Calculated properties

Sc2ZrCoCu2Al3 (Amm2), (010) surface, 11.3 Å film by HSE06 hybrid DFT -> electron work function 3.3 eV
Fe3Al2B2(1 1 0) (#65), 5.7 Å film by HSE06 hybrid DFT (remark: doubtful) -> electron work function 4.6 eV
MgTi4N5(0 0 1) (#71), 7.5 Å film by r2SCAN+rVV10 -> electron work function 3.2 eV
Sc5HfN6(0 1 0) (#12), 14.2 Å film by DFT (PBEsol) -> electron work function 2.3 eV
Ta3Mo(1 0 0) (#12), 13.8 Å film by HSE06 hybrid DFT -> electron work function 4.8 eV
Mg2RuGa (P63/mmc), (10-10) surface, 7.5 Å film by r2SCAN+SOC -> electron work function 3.4 eV
Zr2VN2(1 1 0) (#12), 16.4 Å film by DFT (PBEsol) -> electron work function 2.9 eV
Sc2GaSn3(1 0 1) (#141), 8.2 Å film by DFT (PBEsol) -> electron work function 3.7 eV